(0001) surface of β-Si3N4 with NH2 and NH coverages of 6.0 and 6.0 nm⁻², C atom (bonded to 3 H and C; one of 2 alike) of intact adsorbed ZnEt2, surface concentration Γ = 0.67 nm⁻²; r2SCAN+rVV10; shortest bond length C-H 1.09 Å; longest bond length C-H 1.10 Å; bond length C-C 1.54 Å; height above the adsorbate-free surface's top heavy atom 3.0 Å
3C-SiC (F-43m) with Te on 3.7% of the Si sites (1.8×10²¹ cm⁻³), periodic array of neutral dopants, at the undoped r2SCAN lattice, site symmetry -43m, no spin-orbit coupling; r²SCAN (remark: not checked against measurements; another form is close in energy, and other methods may prefer it); band velocity relative to the undoped band's (corrected for the array's band folding, at the Fermi surface) 0.92; spectral weight kept by the unfolded band (at the Fermi surface) 90 %; share of the band on Te (at the Fermi surface) 20 %; share of the band on the replaced atom before doping (at the Fermi surface) 2.5 %